First-principles data

| compound | symmetry | system | method | remark | E_surf [J m⁻²] |
|---|---|---|---|---|---|
| InGa3PAs3 | P1, no. 1 | (010) slab, slab thickness = 4.0 Å | HSE06 hybrid DFT | - | 0.49 |
| NaCrSe2 | R3m, no. 160 | (11-20) slab, slab thickness = 5.6 Å | DFT-LDA | doubtful: it includes the strain energy of another functional's geometry | 0.85 |
| CdZnSSe | Pmn21 | (110) surface, 14.0 Å film | HSE06 hybrid DFT | - | 0.34 |
| scheelite-type scandium vanadate | - | (001) slab, slab thickness = 13.2 Å | HSE06 hybrid DFT | - | 0.52 |
| Sc2CoSi2 | C2/m, no. 12 | (010) slab, slab thickness = 3.9 Å | DFT (PBEsol) | - | 2.11 |
| Ba3Au | Cmcm | (110) surface, 8.4 Å film | TM | doubtful: it includes the strain energy of another functional's geometry | 0.53 |
| AgBSe2 | I-42d | (110) surface, 8.0 Å film | vdW-DF-C09 | doubtful: it includes the strain energy of another functional's geometry | 0.40 |
| Heusler ScPd2Sn | Fm-3m | (110) surface, 9.2 Å film | PET-OMat-S (machine-learned potential) | - | 1.04 |
| Mn3B2 | P4/mbm, no. 127 | (101) slab, slab thickness = 6.4 Å | HISS | doubtful: it includes the strain energy of another functional's geometry | 2.18 |
| SrCa2Au3 | P4/mmm, no. 123 | (101) slab, slab thickness = 10.3 Å | MS-B86bl | doubtful: it includes the strain energy of another functional's geometry | 0.75 |
| Cu3GeO4 | Pmn21, no. 31 | (110) slab, slab thickness = 8.3 Å | HSE06 hybrid DFT | doubtful: it includes the strain energy of another functional's geometry | 0.56 |
| Mg3RhCu2 | P4/mmm, no. 123 | (110) slab, slab thickness = 8.9 Å | rev-vdW-DF2 | doubtful: it includes the strain energy of another functional's geometry | 1.30 |
| Mg2CdHgSe4 | P3m1, no. 156 | (11-20) slab, slab thickness = 6.4 Å | r2SCAN+SOC | doubtful: it includes the strain energy of another functional's geometry | 0.39 |
| BaSrTe2 | R3m | (11-20) surface, 9.4 Å film | PET-MAD-S 1.6 (machine-learned potential) | - | 0.55 |
| HfNb2Si2 | P4/mbm, no. 127 | (101) slab, slab thickness = 10.8 Å | WC | doubtful: it includes the strain energy of another functional's geometry | 2.86 |
| SrCa3Ge2 | Pmc21, no. 26 | (010) slab, slab thickness = 9.0 Å | HSE06 hybrid DFT | - | 0.63 |
| Mg6RhAg | I4/mmm | (100) surface, 11.4 Å film | TM | doubtful: it includes the strain energy of another functional's geometry | 1.14 |
| Pd5Se4 | P21/c, no. 14 | (100) slab, slab thickness = 12.9 Å | optB88-vdW | doubtful: it includes the strain energy of another functional's geometry | 1.06 |
| NiSn3 | P63/m | (0001) surface, 7.9 Å film | PET-OMat-S (machine-learned potential) | - | 0.45 |
| YPt2Cu | I4/mmm, no. 139 | (100) slab, slab thickness = 10.2 Å | r2SCAN meta-GGA | - | 1.63 |
| SrLa2 | P-3m1, no. 164 | (10-10) slab, slab thickness = 16.4 Å | HSE06 hybrid DFT | doubtful: it includes the strain energy of another functional's geometry | 0.61 |
| Pt2CuIn4 | R-3m, no. 166 | (10-11) slab, slab thickness = 3.7 Å | PET-OMAD-S (machine-learned potential) | - | 0.81 |
| MgCdZnS3 | P63mc, no. 186 | (10-10) slab, slab thickness = 10.3 Å | r2SCAN+SOC | doubtful: it includes the strain energy of another functional's geometry | 0.78 |
| ScTi2PtN | I4/mcm | (100) surface, 11.4 Å film | HISS | doubtful: it includes the strain energy of another functional's geometry | 2.19 |